[HSE06] As dangling bond, one As, one Ga and one In backbond, near the Al2O3/In0.5Ga0.5As(001) interface with As-terminated In0.5Ga0.5As, 1.4 Å into the In0.5Ga0.5As from interface 2, the lower As-terminated (001) face of In0.5Ga0.5As against Al2O3, total charge 0, reaction: among the atoms of As• + H2O, a step that breaks O-H and forms As-H (remark: one path at one site in one model; not checked against measurements): E_FS relative to neutral DB + H2O(g) = -0.79 eV